Computed values

Crystal & Space group & Functional & Remark & Average electron effective mass [mₑ] \\
\hline
LiAuF$_{4}$ & I4/mcm & GGA-PBEsol & doubtful & 1.71 \\
ordered K$_{2}$Se$_{0.5}$Te$_{0.5}$ & R$\bar{3}$m & GGA-PBEsol & - & 0.30 \\